Mn$_2$Am$_3$Sb$_3$O$_{14}$ (#166) was studied in r²SCAN+U, where its mean electron effective mass equals 5.50 electron masses.
Within r2SCAN, CaIrAuGa$_2$ (#129) is found to have a nearest neighbours (Ir–Ga) of 2.41 Å, a nearest neighbours (Au–Ga) of 2.60 Å and a nearest neighbours (Ca–Ga) of 3.28 Å.
AgNi$_2$VSe$_4$ (#111) was studied in r²SCAN with spin–orbit coupling, where its orbital moments (spins along c, Ni) equals 0.070 μB, its orbital moments (spins along c, V) equals 0.002 μB, its orbital moments (spins along a, Ni) equals 0.053 μB and its orbital moments (spins along a, V) equals -0.010 μB.
Sc$_3$MgIn$_4$ (#139) was studied in r2SCAN, where its mean interband ε2 from 800 to 2500 nm equals 30.
Cs$_2$KLaBr$_6$ (#14) was studied in r²SCAN+rVV10, where its field gradient Vzz (Cs) equals -2.11 ×10²¹ V/m², its field gradient's asymmetry (Cs) equals 0.79, its quadrupole coupling size (Cs) equals 0.175 MHz, its highest NQR line (Cs) equals 0.035 MHz, its field gradient Vzz (K) equals 0.47 ×10²¹ V/m² and its field gradient's asymmetry (K) equals 0.53.
ZrCo$_2$Ga$_3$ (#63) was studied in r2SCAN, where its mean Bader basin volume (Zr) equals 15.2 Å³, its mean Bader basin volume (Co) equals 13.6 Å³ and its mean Bader basin volume (Ga) equals 15.1 Å³.
Ag$_3$InF$_6$ (#14) was studied in r2SCAN, where its volume equals 14.8 Å³ per atom.
Li2Tl2USe4 (C2/m, #12) was studied in r²SCAN+rVV10, where its nearest neighbours (Li–Se) equals 2.56 Å, its nearest neighbours (U–Se) equals 2.82 Å and its nearest neighbours (Tl–Se) equals 3.08 Å.
Within r2SCAN, ZrTiIn2 (P4/mmm) is found to have an interband ε2 (3 eV) of 14 and an interband ε2 (5 eV) of 15.
CsK2O (P-1) was studied in r²SCAN+rVV10, where its electrons per atom (filled shells, Cs 5p) equals 5.9, its band centre from the Fermi level (filled shells, Cs 5p) equals -10.11 eV, its electrons per atom (filled shells, K 3p) equals 5.8, its band centre from the Fermi level (filled shells, K 3p) equals -15.17 eV, its electrons per atom (filled shells, O 2p) equals 5.4 and its band centre from the Fermi level (filled shells, O 2p) equals -1.82 eV.
NbW2Mo (Immm) was studied in r2SCAN, where its colour CIELAB (L*) equals 80, its colour CIELAB (a*) equals 2, its colour CIELAB (b*) equals 2 and its colour CIELAB (C*) equals 2.
Within r²SCAN+rVV10, recoil-free γ-ray resonance absorption by antimony-121 in Y$_5$SbSe$_5$ (#12) is found to have an isomer shift against InSb (Sb) of 1.68 mm/s, a quadrupole coupling (Sb) of -0.41 mm/s, a field gradient Vzz (Sb) of 0.93 ×10²¹ V/m² and a field gradient's asymmetry (Sb) of 0.83.
FeCuAl$_2$ (#123) was studied in r2SCAN, where its field gradient Vzz (Fe) equals 2.93 ×10²¹ V/m², its field gradient's asymmetry (Fe) equals 0.00, its field gradient Vzz (Cu) equals -2.64 ×10²¹ V/m², its field gradient's asymmetry (Cu) equals 0.00, its quadrupole coupling size (Cu) equals 14.0 MHz and its highest NQR line (Cu) equals 7.02 MHz.
Within r²SCAN+rVV10, C$_7$H$_{11}$N$_3$O$_5$ (#4) is found to have an elastic constant (C11) of 22.8 GPa, an elastic constant (C12) of 10.3 GPa, an elastic constant (C13) of 14.1 GPa, an elastic constant (C22) of 20.8 GPa, an elastic constant (C23) of 15.8 GPa and an elastic constant (C33) of 43.3 GPa.
LiTl2RhCl6 (P-3m1) was studied in r²SCAN+rVV10, where its energy above hull equals 0.0 meV/atom, its cohesive energy equals 3.32 eV/atom, its density equals 5.13 g/cm³ and its formation energy with spin-orbit coupling equals -1.281 eV/atom.
Within r2SCAN, Sc$_4$SeS$_2$ (#166) is found to have a mean Bader basin volume (Sc) of 15.2 Å³, a mean Bader basin volume (Se) of 27.9 Å³ and a mean Bader basin volume (S) of 24.9 Å³.